Q: What does r2SCAN meta-GGA give for Nb2CN in P4/nmm, #129 (-2.4% uniaxial strain along [001])?
A: The density of states within about 0.2 eV of the Fermi energy is 0.406 states/eV per atom and the longitudinal stress in uniaxial tension (+) or compression (−) is -16.48 GPa.

Q: What does DFT (PBE) give for γ-AlTi (+1.2% biaxial strain in the (100) plane)?
A: The density of states within about 0.2 eV of the Fermi energy is 0.915 states/eV per atom, the mean Fermi velocity ⟨v_F⟩ is 3.673 10⁵ m/s, the strain energy is 2.627 meV atom⁻¹ and the avg. in-plane stress (+ = tension) is 2.515 GPa.

Q: What does DFT (PBEsol) give for C1b CoMnSb (remark: doubtful)?
A: The density of states within about 0.2 eV of the Fermi energy is 0.909 states/eV per atom and the spin polarisation near the Fermi level is 4.55 %.

Q: What does PBE+D3(BJ) give for ordered VS1.5Se0.5 in P3m1, #156?
A: The density of states within about 0.2 eV of the Fermi energy is 0.467 states/eV per atom, the spin polarisation near the Fermi level is -26.74 % and the maximum local spin moment is 0.746 μB.

Task: estimate the GFN1-xTB (tight binding) result for SnSi4C2Ge3 in Cm (+2% uniaxial strain along [001]).
Answer: density of states within about 0.2 eV of the Fermi energy 0.158 states/eV per atom, strain energy 3.867 meV atom⁻¹ and longitudinal stress in uniaxial tension (+) or compression (−) 3.465 GPa

Q: What does DFT (PBE) give for NiPdSi2 in P21/m, #11 (+1.5% biaxial strain in the (001) plane)?
A: The density of states within about 0.2 eV of the Fermi energy is 0.309 states/eV per atom, the strain energy is 4.259 meV atom⁻¹ and the avg. in-plane stress (+ = tension) is 3.329 GPa.

Q: What does PW91 give for NiPdPtFe in Pmmm, #47?
A: The density of states within about 0.2 eV of the Fermi energy is 0.854 states/eV per atom, the mean Fermi velocity ⟨v_F⟩ is 3.121 10⁵ m/s, the spin polarisation near the Fermi level is -55.16 % and the maximum local spin moment is 3.123 μB.

Q: What does RPBE give for ordered NiGe0.5Si0.5 in Pmc21, #26?
A: The density of states within about 0.2 eV of the Fermi energy is 0.305 states/eV per atom.

Task: estimate the vdW-DF-cx result for BiSbGa2Te6 in Pm, #6 (-1.5% uniaxial strain along [010]).
Answer: density of states within about 0.2 eV of the Fermi energy 0.357 states/eV per atom

Task: estimate the r2SCAN meta-GGA result for ordered Sn1.5Si0.5C in P3m1, #156 (-1.2% biaxial strain in the (0001) plane).
Answer: density of states within about 0.2 eV of the Fermi energy 0.248 states/eV per atom

Q: What does DFT-LDA give for InBP2 in R3m, #160 (+2% biaxial strain in the (0001) plane, other dimensions held)?
A: The density of states within about 0.2 eV of the Fermi energy is 0.053 states/eV per atom, the strain energy is 7.253 meV atom⁻¹ and the avg. in-plane stress (+ = tension) is 3.342 GPa.

Q: What does r2SCAN meta-GGA give for LiNb in Pmma, #51?
A: The density of states within about 0.2 eV of the Fermi energy is 0.822 states/eV per atom and the mean Fermi velocity ⟨v_F⟩ is 4.059 10⁵ m/s.

Q: What does DFT (PBEsol) give for NiAs-type TiSb?
A: The density of states within about 0.2 eV of the Fermi energy is 0.905 states/eV per atom and the mean Fermi velocity ⟨v_F⟩ is 2.514 10⁵ m/s.

Task: estimate the SCAN result for VMo2N3 in P-3m1, #164 (at 1.5 GPa).
Answer: density of states within about 0.2 eV of the Fermi energy 0.646 states/eV per atom

Task: estimate the DFT (PBEsol) result for Hg3Sb in Pmmm, #47 (at 4 GPa).
Answer: density of states within about 0.2 eV of the Fermi energy 0.421 states/eV per atom and mean Fermi velocity ⟨v_F⟩ 9.411 10⁵ m/s

Q: What does DFT-LDA give for Ti3Al5 in Pmmm (-1% uniaxial strain along [100])?
A: The density of states within about 0.2 eV of the Fermi energy is 0.569 states/eV per atom.

Q: What does DFT (PBEsol) give for CaF2-type Al2Pt?
A: The density of states within about 0.2 eV of the Fermi energy is 0.392 states/eV per atom and the mean Fermi velocity ⟨v_F⟩ is 9.987 10⁵ m/s.

Q: What does LAK give for Cu3Ru2 in R-3m, #166 (-1.5% biaxial strain in the (0001) plane)?
A: The density of states within about 0.2 eV of the Fermi energy is 0.732 states/eV per atom.

Q: What does DFT (PBE) give for SbTe4 in P4/mcc, #124 (remark: doubtful)?
A: The density of states within about 0.2 eV of the Fermi energy is 0.351 states/eV per atom.

Q: What does DFT (PBE) give for beta-AlPt?
A: The density of states within about 0.2 eV of the Fermi energy is 0.328 states/eV per atom and the mean Fermi velocity ⟨v_F⟩ is 10.28 10⁵ m/s.

Q: What does PBEsol+D3(BJ) give for PbGaCu6 in Pmm2, #25?
A: The density of states within about 0.2 eV of the Fermi energy is 0.292 states/eV per atom.

Q: What does LDA (VWN) give for 1T-PtSe2 in P-3m1, #164 (at 2 GPa)?
A: The density of states within about 0.2 eV of the Fermi energy is 0.253 states/eV per atom.

Q: What does rSCAN give for In2TeS in R-3m (at 1.5 GPa)?
A: The density of states within about 0.2 eV of the Fermi energy is 0.488 states/eV per atom and the mean Fermi velocity ⟨v_F⟩ is 7.106 10⁵ m/s.

Task: estimate the DFT (PBE) result for Ti2CCd MAX phase.
Answer: density of states within about 0.2 eV of the Fermi energy 0.636 states/eV per atom

Q: What does optB88-vdW give for ordered Ta0.4Nb0.6N in C2/m, #12?
A: The density of states within about 0.2 eV of the Fermi energy is 0.364 states/eV per atom.

Task: estimate the DFT (PBEsol) result for Ni3CoGe2Si2 in Pm, #6 (+4.5% biaxial strain in the (001) plane, other dimensions held).
Answer: density of states within about 0.2 eV of the Fermi energy 0.334 states/eV per atom, strain energy 56.75 meV atom⁻¹ and avg. in-plane stress (+ = tension) 14.57 GPa

Q: What does DFT (PBE) give for RuCoMnNi in Pmmm (remark: doubtful)?
A: The density of states within about 0.2 eV of the Fermi energy is 1.346 states/eV per atom.

Task: estimate the DFT (PBE) result for Ni2RuSi6 in P-3m1, #164 (+2.4% biaxial strain in the (0001) plane, other dimensions held).
Answer: density of states within about 0.2 eV of the Fermi energy 0.275 states/eV per atom

Q: What does PW91 give for an isolated sheet of NbMoS4 (on the lattice of MoVS4)?
A: The density of states within about 0.2 eV of the Fermi energy is 0.609 states/eV per atom.

Q: What does DFT (PBE) give for IrTi3Si4 in Pm, #6 (-1% biaxial strain in the (001) plane)?
A: The density of states within about 0.2 eV of the Fermi energy is 0.571 states/eV per atom, the strain energy is 2.139 meV atom⁻¹ and the avg. in-plane stress (+ = tension) is -2.276 GPa.

Q: What does PBE+rVV10L give for HfTiMo2C4 in C2/m (-2% uniaxial strain along [010])?
A: The density of states within about 0.2 eV of the Fermi energy is 0.290 states/eV per atom.

Task: estimate the DFT (PBE) result for InCuO2 in R3m, #160 (on the lattice of CuGaO2).
Answer: density of states within about 0.2 eV of the Fermi energy 0.388 states/eV per atom and mean Fermi velocity ⟨v_F⟩ 1.983 10⁵ m/s